First-principles data

clean W(110), tetrakis(dimethylamido)hafnium adsorbed on a full inhibitor layer of pentanenitrile (bound by BuCN → C5H8N* + ½ H2; 2.7 per nm²), less one molecule per cell,, A = 1.48 nm² per cell
functional: r²SCAN+rVV10
shortest adsorbate–surface H–W distance (H of the adsorbate, W of the surface): 2.45 Å
Hf height of the precursor above the pristine layer's top heavy atom: 2.5 Å
net Bader charge of the adsorbed molecule: -0.03 e

Si0.5Ge0.5(100)-(2×1), with one H on each dimer atom, RuO4 adsorbed, 1.22 nm² cell
functional: r²SCAN+rVV10
remark: a lower, reacted state exists; one random arrangement of the alloy
shortest adsorbate–surface O–Ge distance (O of the adsorbate, Ge of the surface): 2.86 Å

bare Pt(111), reaction [C4H9O3P]H* + HfCl4 → [C4H9O3P]HfCl3* + HCl at a full inhibitor layer of butylphosphonic acid (bound by BuPO3H2 → PC4H10O3* + ½ H2; 4.8 per nm²), 1.67 nm² cell, gas at 10 Pa
functional: transition-state theory on optB88-vdW//r²SCAN+rVV10
remark: not checked against measurements; from a constrained structure, not a true saddle; with estimated vibrations
Arrhenius parameter E_a for the rate constant from the adsorbed state at 250 °C: 0.72 eV
log k (base 10, k in s⁻¹) for the surface reaction from the adsorbed state at 250 °C: 6.2
log10 of the reaction probability per surface collision at 250 °C: -2.4

clean Ru(0001), reaction RuO4 → RuO3* + O* at a full inhibitor layer of butanoic acid (bound by nPrCOOH → C4H7O2* + ½ H2; 6.3 per nm²), A = 1.57 nm² per cell
functional: optB88-vdW//r²SCAN+rVV10
remark: not checked against measurements; from a constrained structure, not a true saddle; the inhibitors move aside, over an unknown barrier; the top may be a constrained point on the way into the layer
TS energy relative to separated reactants: 1.72 eV
ΔE_TS = E_TS(with inhibitor) − E_TS(without inhibitor), best site on each surface: 6.28 eV

F/NH-terminated amorphous Si3N4 (4.3 F nm⁻², 4.3 NH nm⁻²), reaction N-H* + Ru(EtCp)2 → N-Ru(EtCp)* + EtCpH (Ru(EtCp)2 = bis(ethylcyclopentadienyl)ruthenium), A = 1.16 nm², P = 10 Pa
functional: transition-state theory on HSE06-D3(BJ)//r²SCAN+rVV10
remark: not checked against measurements; its edge-sharing tetrahedra may be unusually reactive; one patch of a glass that a learned potential made; the slab has a lower form
−k_B d ln k_des/d(1/T) of the gaseous product at 250 °C: 1.54 eV
common logarithm of k_des in s⁻¹ for the volatile product at 250 °C: 4.7

amorphous Al2O3 (7.2 OH per nm²) after chemisorption of Ru(C6H6)(chd) as O-Ru(C6H6)(chd·H)* at O-H* sites, with no ligand released, reaction Ru(C6H6)(chd·H)* + H2 → Ru(chd·H)(H2)* + C6H6 (with the co-reactant's H-H bond parted), A = 1.11 nm², P = 10 Pa
functional: transition-state theory on r²SCAN+rVV10
remark: not checked against measurements; a higher saddle may lie on the way; a lower path may exist; one patch of a glass that a learned potential made; the slab has a lower form; with estimated vibrations
Arrhenius parameter E_a for the rate constant from the adsorbed state at 250 °C: 0.97 eV
log10 of the prefactor of the reaction from the adsorbed state in s⁻¹ at 250 °C: 12.0
log k (base 10, k in s⁻¹) for the surface reaction from the adsorbed state at 250 °C: 2.8
log10 of the reaction probability per surface collision at 250 °C: -10.1

Ge(100)-(2×1), with one H on each dimer atom, AsH3 adsorbed, 1.28 nm² cell, gas at 10 Pa
functional: transition-state theory on ωB97M-V//r²SCAN+rVV10
remark: not checked against measurements
common logarithm of the fraction of sites occupied by the intact molecule at equilibrium at 250 °C, disregarding reactions: -8.1

bare cubic TaN(100), distorted, MoCl5 adsorbed on a full inhibitor layer of pyridine (bound by pyridine → C5H4N* + ½ H2; 5.2 per nm²), less one molecule per cell,, A = 1.54 nm² per cell
functional: optB88-vdW//r²SCAN+rVV10
remark: not checked against measurements; its electronic state is in doubt; the adsorbed precursor is ionized, so this holds only at about one per cell; the ideal slab's distortion is peculiar to this cell
molecular ΔE_ads (negative for binding): -2.23 eV

amorphous HfO2 with 6.7 OH per nm², GaCl3 adsorbed on a full inhibitor layer of (dimethylamino)trimethylsilane (bound by SiMe3(NMe2) + H* → SiC3H9* + C2H7N; 2.5 per nm²), 1.19 nm² cell
functional: transition-state theory on optB88-vdW//r²SCAN+rVV10
remark: not checked against measurements; one patch of a glass that a learned potential made; with estimated vibrations
activation energy of non-dissociative desorption at 250 °C (Arrhenius): 1.76 eV
log10 of the molecular desorption rate constant in s⁻¹ at 150 °C: -2.8
log10 of the molecular desorption rate constant in s⁻¹ at 250 °C: 1.2
log10 of the molecular desorption rate constant in s⁻¹ at 350 °C: 4.0

clean Mo(110), reaction MoF6 → MoF4* + F* + F* at a full inhibitor layer of butanethiol (bound by BuSH → C4H9S* + ½ H2; 5.9 per nm²), less one molecule per cell,, A = 1.54 nm², P = 10 Pa
functional: transition-state theory on r²SCAN+rVV10
remark: not checked against measurements; from a constrained structure, not a true saddle; the inhibitors move aside, over an unknown barrier; with estimated vibrations
log10 of the backward rate constant (s⁻¹) at 400 °C: 5.1
log10 of the reaction probability per surface collision at 400 °C: 0.0

amorphous SiO2 with 4.1 OH per 100 Å² of surface, reaction O-[C3H9Si]* + Ru(EtCp)(NC4H4) → O-Ru(NC4H4)* + [C3H9Si]EtCp (Ru(EtCp)(NC4H4) = (ethylcyclopentadienyl)(pyrrolyl)ruthenium) at a full inhibitor layer of (dimethylamino)trimethylsilane (bound by SiMe3(NMe2) + H* → SiC3H9* + C2H7N; 2.8 per nm²), less one molecule per cell,, A = 1.45 nm² per cell
functional: optB88-vdW//r²SCAN+rVV10
remark: not checked against measurements; one patch of a glass that a learned potential made; the slab has a lower form
reaction energy with the products still adsorbed, referenced to the separated reactants: 2.27 eV
ΔE_rxn (separated reactants → separated products): 3.40 eV

clean TiN(100) surface, reaction [C4H9S]* + Ru(cymene)(chd) → [C4H9S]Ru(cymene)* + chd (Ru(cymene)(chd) = (1,3-cyclohexadiene)(p-cymene)ruthenium) at a full inhibitor layer of butanethiol (bound by BuSH → C4H9S* + ½ H2; 5.6 per nm²), A = 1.78 nm², P = 10 Pa
functional: transition-state theory on optB88-vdW//r²SCAN+rVV10
remark: not checked against measurements; from a constrained structure, not a true saddle; its electronic state is in doubt; the final products' energy is unknown; the reference layer relaxed to a lower form; with estimated vibrations
base-10 logarithm of the per-site net rate in s⁻¹ at 150 °C, assuming no competing reactions: -73.7
base-10 logarithm of the per-site net rate in s⁻¹ at 250 °C, assuming no competing reactions: -60.1
base-10 logarithm of the per-site net rate in s⁻¹ at 350 °C, assuming no competing reactions: -50.8